Calculated properties

| compound | symmetry | system | method | remark | result |
|---|---|---|---|---|---|
| RuGe2 | Cmce | - | HISS | - | calculated band gap 0.00 eV |
| ZnPdRhTa | I-4m2 | - | DFT-r2SCAN | - | crystal density 12.80 g/cm³; average nearest-neighbour interatomic distance 2.728 Å; cell parameter a 3.979 Å; lattice parameter c 7.466 Å; average of the 12 shortest interatomic distances from the Pd site 2.757 Å |
| Sn6Ge5C | P3m1 | - | PET-MAD-S 1.6 (machine-learned potential) | - | E_form 0.34 eV per atom |
| CBr3F3Ge | C2/m | on the lattice of CCl3F3Ge | HSE06+D3 | - | electron effective mass m* 1.44 m₀ |
| TlBa2PCl2 | P-6m2 | uniaxial [1-100] strain of -1.5% | rev-vdW-DF2 | without LO-TO splitting | top zone-centre optical mode 248 1/cm |
| Zr4CoN5 | I4/m | ferromagnetic (001) planes stacked antiferromagnetically | DFT-HSE06 | - | calculated band gap 0.00 eV |
| GaNi9Sc2 | P4/mmm | +2.4% biaxial (001) strain at constant perpendicular cell length | DFT-r2SCAN | - | DOS within ~0.4 eV of EF 0.631 states/eV per atom; spin polarization near EF -56.77 %; maximum spin magnetic moment on a single atom 0.442 μ_B |
| Ni5PdGe3 | Amm2 | - | DFT-r2SCAN | doubtful: it relaxed to a cell whose proportions differ from the given one's by over 8% | atomic volume 12.4 A^3/atom |